First-principles data

r2SCAN+rVV10 gives an inhibitor layer of butylphosphonic acid (bound by BuPO3H2 → BuPO3H2*) on TiN(111) ending in a complete oxygen layer at the would-be nitrogen sites, with every third O atom bonded to H (1.62 nm² supercell, coverage of 0.6 molecules/nm²) a mean Q_Bader of a molecule's largest adsorbed fragment of 0.00 e and a change in the cell's dipole moment from the uninhibited surface (positive if its positive end points outward) of -0.03 e Å.
r2SCAN+rVV10 gives an inhibitor layer of pyridine (bound by pyridine → pyridine*) on amorphous SiO2 with 4.1 OH per nm² (1.45 nm² cell, 0.7 molecules per nm²) (remark: one patch of a glass that a learned potential made; the slab has a lower form; this layer may not form) a mean Q_Bader of a molecule's largest adsorbed fragment of 0.10 e and a change in the cell's dipole moment from the uninhibited surface (positive if its positive end points outward) of 0.05 e Å.